Q: What does PBEsol give for Al₂NiTi₃Zr₂Hf (Amm2)?
A: The mean distance from Zr to its 2 nearest neighbours is 2.568 Å.